GeSiC2 in P-6m2, -0.75% biaxial strain in the (0001) plane by PBE+D3(BJ) → min. optical phonon freq. at Γ (imag. as negative) 50.36 cm⁻¹, mean clamped-ion dielectric constant 8.969
D022 TiAl3, -2.4% axial strain along [110] at fixed cross-section by DFT-LDA → min. optical phonon freq. at Γ (imag. as negative) 208.4 cm⁻¹
wurtzite AlAs, at the lattice parameters of GaAs by PET-OMAD-S+D3(BJ) (machine-learned potential) → min. optical phonon freq. at Γ (imag. as negative) 54.17 cm⁻¹
Lu2InGaO6 in R3 by GGA-PBEsol → min. optical phonon freq. at Γ (imag. as negative) 120.6 cm⁻¹, mean clamped-ion dielectric constant 4.563, long-wavelength index of refraction (isotropic average) 2.136, Δn (n_e − n_o) -0.070